Simulation summary

tetragonal Ru<sub>2</sub>ZnAl<sub>3</sub> (space group P4/mmm), point defect Mg<sub>Zn</sub>, sublattice concentration 1/4 by AM05 (remark: doubtful: it includes the strain energy of another functional's geometry) => substitution energy 0.5 eV
monoclinic Sr<sub>3</sub>Au<sub>2</sub>In<sub>7</sub> (space group C2/m), point defect Sn<sub>In</sub> (7-fold site), sublattice concentration 1/21 by PBEsol => substitution energy -0.1 eV
HfZrNb2Si2 (space group I4mm), Bi substituting for Si (next to 4 Hf, 4 Nb and 1 Zr), 1 in 10 by vdW-DF-cx (remark: doubtful: it includes the strain energy of another functional's geometry) => substitution energy 2.0 eV
monoclinic K<sub>2</sub>Sn<sub>2</sub>S<sub>5</sub> (space group C2/c), point defect Cl<sub>S</sub> (site 1 of 3), sublattice concentration 1/20 by r²SCAN => substitution energy 0.0 eV
hexagonal Ta<sub>3</sub>TeI<sub>7</sub> (space group P6<sub>3</sub>mc), point defect Br<sub>I</sub> (site 2 of 3), sublattice concentration 1/28 by r²SCAN+rVV10 (remark: doubtful: it includes the strain energy of another functional's geometry) => substitution energy -0.6 eV
trigonal Co<sub>2</sub>AlSi<sub>2</sub> (space group P-3m1), point defect In<sub>Co</sub>, sublattice concentration 1/12 by r²SCAN-L (remark: doubtful: it includes the strain energy of another functional's geometry) => substitution energy 4.0 eV
orthorhombic ordered In<sub>0.625</sub>Ga<sub>0.375</sub>P<sub>0.75</sub>Sb<sub>0.25</sub> (space group Fmm2), point defect Sn<sub>In</sub> (next to 4 P), sublattice concentration 1/10 by SCAN+rVV10 (remark: doubtful: it includes the strain energy of another functional's geometry) => substitution energy 1.2 eV
cubic Hf<sub>4</sub>Co<sub>7</sub>Si<sub>6</sub> (space group Im-3m), point defect Au<sub>Co</sub> (6-fold site), sublattice concentration 1/14 by revTPSS (remark: doubtful: it includes the strain energy of another functional's geometry) => substitution energy 1.4 eV
tetragonal CuIn<sub>3</sub>As<sub>2</sub>Te<sub>2</sub> (space group P-4m2), point defect Mn<sub>Cu</sub>, sublattice concentration 1/4 by SevenNet-l3i5 (machine-learned potential) => substitution energy 0.1 eV
orthorhombic PbSn<sub>3</sub>Te<sub>4</sub> (space group Cmmm), point defect Cl<sub>Te</sub> (next to 2 Pb and 4 Sn), sublattice concentration 1/16 by r²SCAN => substitution energy -0.2 eV
trigonal Zr<sub>3</sub>VIn<sub>2</sub>C<sub>2</sub> (space group P3m1), point defect P<sub>C</sub> (next to 3 V and 3 Zr), sublattice concentration 1/8 by HSE06 (remark: doubtful: it includes the strain energy of another functional's geometry) => substitution energy -1.2 eV
trigonal SrSn<sub>2</sub> (space group P-3m1), point defect Pb<sub>Sn</sub>, sublattice concentration 1/18 by HSE06 => substitution energy 0.2 eV